Simulation summary

Task: estimate the r2SCAN+rVV10 with HSE06 band edges result for monolayer ZrSSe stacked on monolayer MoSe2.
Answer: ΔEc (ZrSSe relative to MoSe2) -1.08 eV

Task: estimate the r2SCAN+rVV10 with HSE06 band edges result for monolayer SrFI stacked on monolayer SnSe2.
Answer: ΔEc (SrFI relative to SnSe2) 3.26 eV

Q: What does r2SCAN+rVV10 with HSE06 band edges give for monolayer PtSTe stacked on monolayer MoSeS?
A: The ΔEc (PtSTe relative to MoSeS) is 0.468 eV.

Task: estimate the r2SCAN+rVV10 with HSE06 band edges result for monolayer MgBr2 stacked on monolayer ZrS2.
Answer: ΔEc (MgBr2 relative to ZrS2) 2.88 eV

Task: estimate the r2SCAN+rVV10 with HSE06 band edges result for monolayer MoSe2 stacked on monolayer Mo0.75W0.25Te2.
Answer: ΔEc (MoSe2 relative to Mo0.75W0.25Te2) -0.0871 eV

Task: estimate the r2SCAN+rVV10 with HSE06 band edges result for monolayer MgBr2 stacked on monolayer SnS2.
Answer: ΔEc (MgBr2 relative to SnS2) 2.77 eV

Q: What does r2SCAN+rVV10 with HSE06 band edges give for monolayer Bi2Te2Se stacked on monolayer MoTe2 (remark: unreliable, as it has next to no gap)?
A: The ΔEc (Bi2Te2Se relative to MoTe2) is -1.20 eV.

Q: What does r2SCAN+rVV10 with HSE06 band edges give for monolayer MoTe2 stacked on monolayer ZrSeS?
A: The ΔEc (MoTe2 relative to ZrSeS) is 1.02 eV.

Task: estimate the r2SCAN+rVV10 with HSE06 band edges result for monolayer MgBr2 stacked on monolayer Bi2Te2S.
Answer: ΔEc (MgBr2 relative to Bi2Te2S) 2.74 eV

Task: estimate the r2SCAN+rVV10 with HSE06 band edges result for Bi2Te2Se on GaSe.
Answer: ΔEc (Bi2Te2Se relative to GaSe) -1.60 eV

Task: estimate the r2SCAN+rVV10 with HSE06 band edges result for monolayer WSe2 stacked on monolayer WSSe.
Answer: ΔEc (WSe2 relative to WSSe) -0.195 eV

Q: What does r2SCAN+rVV10 with HSE06 band edges give for monolayer SnS2 stacked on monolayer GeS?
A: The ΔEc (SnS2 relative to GeS) is -1.70 eV.